First-principles data

| crystal | space group | case | functional | remark | result |
|---|---|---|---|---|---|
| Sc4PtZn2Ga | R-3m | neutral Zn-on-Sc antisite (8-fold site), 32-atom cell | DFT (r2SCAN) | - | density of states within about 0.4 eV of the Fermi level 0.522 states/eV per atom |
| Y-Ni-Cu compound Y$_{2}$Ni$_{3}$Cu | P6$_{3}$/mmc | - | optB88-vdW | - | density of states within about 0.4 eV of the Fermi level 0.600 states/eV per atom |
| Co-Ru-Ni-Ga compound CoRuNiGa$_{3}$ | I4/mmm | - | TM | - | density of states within about 0.4 eV of the Fermi level 0.344 states/eV per atom |
| NiIn2 | Fddd | - | hybrid DFT (HSE06) | - | density of states within about 0.4 eV of the Fermi level 0.338 states/eV per atom |
| Y2ScNiCu2Al3 | Amm2 | neutral Sc-on-Y antisite, 36-atom cell | hybrid DFT (HSE06) | - | density of states within about 0.4 eV of the Fermi level 0.556 states/eV per atom |
| Ba2Ir3AgSn4 | C222 | - | hybrid DFT (HSE06) | - | density of states within about 0.4 eV of the Fermi level 0.565 states/eV per atom |
| Zr$_{6}$C$_{5}$O | C2/m | - | DFT (LDA) | - | density of states within about 0.4 eV of the Fermi level 0.235 states/eV per atom |
| Pt$_{3}$TiSi$_{3}$Ge | Pm | neutral Vac$_{\mathrm{Si}}$ (next to 5 Pt, 2 Si and 1 Ti), simulation box of 32 atoms | DFT-PBEsol | - | density of states within about 0.4 eV of the Fermi level 0.477 states/eV per atom |
| Hf4GeSi | I422 | neutral Hf vacancy, 24-atom cell | vdW-DF-C09 | - | density of states within about 0.4 eV of the Fermi level 0.689 states/eV per atom |
| barium palladium tin phosphide Ba$_{2}$Pd$_{6}$SnP | R-3m | neutral Sn$_{\mathrm{Pd}}$, simulation box of 30 atoms | DFT-PBEsol | doubtful: the average over energy may be far from the value at the Fermi level itself, and can even change the other way | density of states within about 0.4 eV of the Fermi level 0.425 states/eV per atom |
| manganese nickel nitride MnNiN$_{2}$ | I-42d | - | rev-vdW-DF2 | - | density of states within about 0.4 eV of the Fermi level 0.712 states/eV per atom |
| ScNb2Rh9 | P4/mmm | - | DFT-PBEsol | - | density of states within about 0.4 eV of the Fermi level 0.799 states/eV per atom; shear modulus (Hill average) 144.0 GPa; Young's modulus (Hill average) 363.1 GPa; elastic constant C11 394.2 GPa; elastic constant C12 182.8 GPa; elastic constant C13 185.1 GPa |
| A15 AlV$_{3}$ | - | - | HSE03+SOC | - | density of states within about 0.4 eV of the Fermi level 1.225 states/eV per atom |
| Gd-Pd-Cd-Sn compound Gd$_{3}$Pd$_{3}$Cd$_{2}$Sn | Amm2 | - | DFT (r2SCAN) | - | density of states within about 0.4 eV of the Fermi level 0.583 states/eV per atom; spin polarisation near the Fermi level 6.54 %; largest spin moment on one atom 6.899 μB |
| ordered BaPt$_{3}$Sn$_{0.5}$Ge$_{0.5}$ | C2/m | neutral Vac$_{\mathrm{Ba}}$, simulation box of 30 atoms | hybrid DFT (HSE06) | - | density of states within about 0.4 eV of the Fermi level 0.246 states/eV per atom |
| Ti-Au-Zn compound TiAu$_{4}$Zn$_{3}$ | P4/mmm | Cd$_{\mathrm{Au}}$, 1 of 16 replaced | HISS | doubtful: it relaxed to a cell whose proportions differ from the given one's by over 8% | density of states within about 0.4 eV of the Fermi level 0.341 states/eV per atom |
| D022 Pd$_{3}$Nb | I4/mmm | Si$_{\mathrm{Pd}}$ (site 1 of 2), doped with 16.7% silicon | OFR2 | - | density of states within about 0.4 eV of the Fermi level 0.638 states/eV per atom |
| Ti6TaIn5 | Cmmm | Sn substituting for In (site 1 of 3), 10% Sn | DFT-PBEsol | - | density of states within about 0.4 eV of the Fermi level 0.942 states/eV per atom |
| Ti-Nb-Al compound Ti$_{2}$NbAl$_{9}$ | Immm | neutral N$_{\mathrm{i}}$, simulation box of 36 atoms | DFT-PBEsol | - | density of states within about 0.4 eV of the Fermi level 0.318 states/eV per atom |
| Nb6FeSn | Pm-3 | - | DFT-PBEsol | - | density of states within about 0.4 eV of the Fermi level 1.046 states/eV per atom |
| Ir-Ag-Cu-Al compound IrAgCu$_{2}$Al$_{4}$ | P3m1 | neutral Vac$_{\mathrm{Ag}}$, simulation box of 32 atoms | DFT-PBEsol | - | density of states within about 0.4 eV of the Fermi level 0.253 states/eV per atom |
| scandium nitride Sc$_{3}$N$_{2}$ | R-3m | C$_{\mathrm{N}}$, 1 of 14 replaced | TM | - | density of states within about 0.4 eV of the Fermi level 0.566 states/eV per atom |
| zirconium titanium nitride Zr$_{5}$Ti$_{2}$N$_{7}$ | I4/mmm | - | r2SCAN+SOC | - | density of states within about 0.4 eV of the Fermi level 0.385 states/eV per atom |
| AlNb$_{4}$C$_{2}$As | P-6m2 | neutral Vac$_{\mathrm{As}}$, simulation box of 32 atoms | optB86b-vdW | - | density of states within about 0.4 eV of the Fermi level 0.424 states/eV per atom |